Computed values

TiRuNi3Ga3 [#38] | GGA-PBEsol | volume 12.6 Å³/atom
In2Sc3Ga2P7 [#107] | GGA-PBEsol | volume 18.6 Å³/atom